- BeSiSb<sub>2</sub> (No. 122): PBEsol (remark: doubtful) mean high-frequency relative permittivity 13.88, long-wavelength refractive index n<sub>∞</sub> averaged over polarisation directions 3.726
- HgCuSTe (No. 160): PBEsol V/N 24 Å^3/atom
- LuAlCl<sub>6</sub> (No. 5): r²SCAN+D3(BJ) (remark: without LO-TO splitting) maximum zone-center phonon frequency (no LO-TO splitting) 363 1/cm
- CaF2-type PtAl<sub>2</sub>: LDA density of states within about 0.4 eV of the Fermi energy 0.394 states/eV per atom
- VWSi<sub>2</sub>C<sub>4</sub> (No. 156): r²SCAN+SOC calculated band gap 0.0 eV
- Ta3Mo3Ge2Si (P-62m): MS-PBEl enthalpy of formation -0.4 eV/atom
- KRbAl<sub>2</sub>S<sub>4</sub> (No. 6): HSE06 (remark: doubtful: the cell and its end members may not have kept one structure) ΔE<sub>mix</sub> vs. Ama2 RbAlS<sub>2</sub> and Ama2 KAlS<sub>2</sub> 0.592 meV/atom
- Pd<sub>5</sub>Ga (No. 189): PBEsol intrinsic resistivity at 300 K 14 uOhm cm
- HfZnBi (No. 139): r2SCAN frequency of the lowest Γ-point optical mode (negative values denote imaginary frequencies) 63.24 1/cm
- Ti2RhPtGa2 (P-6m2), +2.4% biaxial strain in the (0001) plane: PBEsol density of states within about 0.2 eV of the Fermi energy 0.476 states/eV per atom, strain energy 17.46 meV/atom, average in-plane stress (tensile positive) 8.057 GPa
- B2 NiMn, +3% uniaxial deformation along [111]: HSE06 density of states within about 0.2 eV of the Fermi energy 0.133 states/eV per atom, spin polarization ratio near the Fermi energy 99.98 %, largest on-site spin moment 4.087 μ_B, strain energy 7.974 meV/atom, stress along the uniaxial loading direction (positive for tension) 7.133 GPa
- In<sub>5</sub>P<sub>4</sub>Sb (No. 8), +2% uniaxial deformation along [100]: r2SCAN V/N 28 Å^3/atom